Computed values

tetragonal NiCdCl4 in I-4; PBEsol; crystal density 3.268 g/cc; mean nearest-neighbour distance 2.262 Å; unit-cell parameter a 6.303 Å; c-axis lattice parameter 8.005 Å; average nearest-neighbor distance at the 4-coordinate Ni site 2.219 Å
Bi2Sb4Te9, freestanding sheet, +2% biaxial strain in its plane; PW91; average electron effective mass 0.09 m_0
In4PAs3 in R3m; LAK; average electron effective mass 0.06 m_0
rhombohedral AlVO3 in R-3; r2SCAN; calculated electronic band gap 0.00 eV